GGA-PBEsol gives orthorhombic Mg1 O4 Si1 Zn1 (Cmc2₁, #36) (remark: doubtful: the cell and its end members may not have kept one structure) a mixing energy relative to Mg₂SiO₄ and Zn₂SiO₄ in the Cmc21 structure of 3.421 meV per atom.